Calculated properties

Compound, Symmetry, Method, Remark, Mean electron mass [electron masses]
LiBaIrH6, F-43m, revTPSS, -, 0.63
CdAlInS4, I-4, TPSS, -, 0.29
magnesium germanium nitride, "I-42d, tetragonal", r2SCAN meta-GGA, -, 0.25
AuCuC8N6, "Cm, monoclinic", DFT-LDA, doubtful, 8.62